Calculated properties

r²SCAN+U run on K2UBr5 (space group Pnma) finished: d_NN(U–Br) = 2.96 Å, d_NN(K–Br) = 3.34 Å